Task: estimate the GGA-PBEsol result for a sheet of WSSe (+1.5% uniaxial strain along a shortest lattice vector) (remark: doubtful).
Answer: conduction band minimum below the vacuum level 3.38 eV

Task: estimate the WC result for a sheet of ZrS2 (-1.5% uniaxial strain along a shortest lattice vector).
Answer: conduction band minimum below the vacuum level 5.36 eV

Q: What does BLYP give for a sheet of ZrTe2I2?
A: The conduction band minimum below the vacuum level is 4.08 eV.

Q: What does GGA-PBEsol give for a sheet of HfSSe (+1% biaxial strain in its plane) (remark: doubtful)?
A: The conduction band minimum below the vacuum level is 4.98 eV.

Q: What does GGA-PBE give for a sheet of ScGe2SbSe5 (remark: doubtful)?
A: The conduction band minimum below the vacuum level is 4.18 eV.

Q: What does WC give for a sheet of MnCl2?
A: The conduction band minimum below the vacuum level is 4.44 eV.

Task: estimate the GGA-PBEsol result for a sheet of Ge4NH4Cl (remark: doubtful).
Answer: conduction band minimum below the vacuum level 3.28 eV

Task: estimate the SCAN result for a sheet of HfSn2S5Se (-1.5% biaxial strain in its plane) (remark: doubtful).
Answer: conduction band minimum below the vacuum level 5.54 eV

Task: estimate the GGA-PBEsol result for a sheet of HgGeI4.
Answer: conduction band minimum below the vacuum level 4.79 eV

Task: estimate the PBEsol+D3 result for a sheet of Sb2Br2ClI3 (remark: doubtful).
Answer: conduction band minimum below the vacuum level 3.80 eV

Task: estimate the HSE result for a sheet of HfSnSSe3 (+1.5% biaxial strain in its plane).
Answer: conduction band minimum below the vacuum level 6.20 eV

Task: estimate the GGA-PBE result for a sheet of GaSe (+1.2% biaxial strain in its plane).
Answer: conduction band minimum below the vacuum level 4.22 eV